DFT results

free-standing HfO2 slab (parent phase: polar orthorhombic Pca21, orientation: (010), cation layers: 6), polar axis [001], Cl-substituted surfaces, 1 O per 26 Å² on each face exchanged for 2 Cl apiece; PBEsol on r2SCAN+rVV10 geometries (remark: not checked against measurements); surface formation energy (mean of both faces, relative to the crystal and free HCl and H2O at 0 K) 1.08 J/m2; energy above the monoclinic bulk (space group P21/c), with HCl and H2O referenced to the free molecules at 0 K 356.3 meV per cation; ΔE_bulk of the parent phase relative to the m-phase (P21/c) 60.0 meV per cation; reaction energy ΔEr of the pristine film with HCl, releasing H2O, per O replaced by 2 Cl (negative if favourable) -1.369 eV; abs(E_vac(top face) − E_vac(bottom face)) 0.00 eV
free-standing ZrO2 slab (parent phase: tetragonal P42/nmc, orientation: (112), cation layers: 5), indices based on a 3.6 × 3.6 × 5.2 Å unit cell, bare surfaces, symmetry preserved; PBEsol on r2SCAN+rVV10 geometries (remark: not checked against measurements; keeps its phase only while its symmetry is held); surface formation energy (mean of both faces) 1.64 J/m2; E − E(bulk monoclinic P21/c) 836.3 meV per cation; abs(E_vac(top face) − E_vac(bottom face)) 0.00 eV